DFT results

r²SCAN run on Hf3CoNi2 in P4/mmm, #123 finished: density of states at the Fermi level = 0.62 per eV per atom
r²SCAN run on Pd5Si in C2/m, #12 finished: density of states at the Fermi level = 0.52 per eV per atom